Computed values

1. RbKTeO4 (Ama2): r2SCAN shifted to the HSE06 gap refractive index at 589 nm (along a) 1.64, refractive index at 589 nm (along b) 1.65, refractive index at 589 nm (along c) 1.64
2. Li4TlInBi2 (P4/mmm): DFT-r2SCAN formation energy -0.41 eV/atom